monoclinic Bi2Se3O10(100)/tetragonal BaWO4(112) by r²SCAN+rVV10 with HSE06 band edges (remark: this method missed its lab check) => valence band offset ΔEv (positive if lower in the substrate) 0.28 eV, conduction band offset ΔEc (positive if lower in the substrate) -1.49 eV
Pa-3 PtAs2(100) on Pm-3m BaZrO3(100) by r²SCAN+rVV10 with HSE06 band edges => valence band offset ΔEv (positive if lower in the substrate) 2.74 eV, conduction band offset ΔEc (positive if lower in the substrate) -1.29 eV
P4/nmm AgLaOS(001) on I4mm Pb2ZrTiO6(110) [perovskite (100)] by r²SCAN+rVV10 with HSE06 band edges => valence band offset ΔEv (positive if lower in the substrate) 0.60 eV, conduction band offset ΔEc (positive if lower in the substrate) -0.12 eV
cubic BeTe(100)/tetragonal ZnSnAs2(100), lattice match 3 by r²SCAN+rVV10 with dielectric-dependent hybrid r²SCAN band edges (remark: not checked against measurements) => valence band offset ΔEv (positive if lower in the substrate) -0.34 eV, conduction band offset ΔEc (positive if lower in the substrate) 1.76 eV
cubic Sr3BiN(100)/tetragonal AgTcO4(001) by r²SCAN+rVV10 with HSE06 band edges (remark: this method missed its lab check) => valence band offset ΔEv (positive if lower in the substrate) 2.52 eV, conduction band offset ΔEc (positive if lower in the substrate) 0.59 eV
6H SiC(0001)B/rhombohedral MgPSe3(0001) by r²SCAN+rVV10 with HSE06 band edges => valence band offset ΔEv (positive if lower in the substrate) 1.25 eV, conduction band offset ΔEc (positive if lower in the substrate) 1.17 eV
orthorhombic FeSe2(101)/monoclinic As2Se3(010) by r²SCAN+rVV10 with HSE06 band edges => valence band offset ΔEv (positive if lower in the substrate) 0.32 eV, conduction band offset ΔEc (positive if lower in the substrate) -0.08 eV
rhombohedral Bi2Te3(0001)/orthorhombic Ge2ON2(110) by r²SCAN+rVV10 with HSE06 band edges => valence band offset ΔEv (positive if lower in the substrate) 1.44 eV, conduction band offset ΔEc (positive if lower in the substrate) -2.93 eV
cubic GaP(100)/tetragonal InGaP2(001) [zincblende (100)], lattice match 3 by r²SCAN+rVV10 (remark: not checked against measurements) => valence band offset ΔEv (positive if lower in the substrate) -0.15 eV
rhombohedral CrBr3(0001)/orthorhombic FeSe2(001) by r²SCAN+rVV10 with HSE06 band edges => valence band offset ΔEv (positive if lower in the substrate) -1.69 eV, conduction band offset ΔEc (positive if lower in the substrate) -0.25 eV
orthorhombic FeSe2(010)/hexagonal MoTe2(0001) by r²SCAN+rVV10 with HSE06 band edges => valence band offset ΔEv (positive if lower in the substrate) -0.20 eV, conduction band offset ΔEc (positive if lower in the substrate) 0.16 eV
tetragonal AlInAs2(001) [zincblende (100)]/orthorhombic SrHfO3(010) by r²SCAN+rVV10 with HSE06 band edges (remark: this method missed its lab check) => valence band offset ΔEv (positive if lower in the substrate) 2.70 eV, conduction band offset ΔEc (positive if lower in the substrate) -1.65 eV
tetragonal CdGeAs2(101)/tetragonal AgInS2(101), lattice match 2 by r²SCAN+rVV10 with dielectric-dependent hybrid r²SCAN band edges (remark: this method missed its lab check) => valence band offset ΔEv (positive if lower in the substrate) 0.64 eV, conduction band offset ΔEc (positive if lower in the substrate) -0.66 eV
orthorhombic Sr2Ge(001)/monoclinic As2Te3(100) by r²SCAN+rVV10 with HSE06 band edges (remark: this method missed its lab check) => valence band offset ΔEv (positive if lower in the substrate) 0.48 eV
orthorhombic Cs2Se3(110)/rhombohedral Sb2TeSe2(0001) by r²SCAN+rVV10 with HSE06 band edges (remark: this method missed its lab check) => valence band offset ΔEv (positive if lower in the substrate) 0.12 eV
P-3m1 Pr2O3(0001) on R-3m Bi2Te3(0001) by r²SCAN+rVV10 with HSE06 band edges (remark: 4f levels left out) => valence band offset ΔEv (positive if lower in the substrate) -1.59 eV, conduction band offset ΔEc (positive if lower in the substrate) 3.52 eV